Calculated properties

PBEsol predicts that AlB<sub>2</sub> in P6/mmm has a volume per atom of 8.5 Å³ per atom.